DFT results

slab model of the monoclinic Hf0.5Zr0.5O2 (-111) surface (P21/c, free-standing, 5 cation layers), Hf/Zr alternating plane by plane, after adsorption of 3 H2O per side per 44 Å² cell by r2SCAN+rVV10 (remark: not checked against measurements) -> surface stress along the cell's 6.73 Å edge (positive if tensile) 1.11 N/m, surface stress perpendicular to the cell's 6.73 Å edge (positive if tensile) 1.13 N/m, magnitude of the shear surface stress along the cell's 6.73 Å edge 0.00 N/m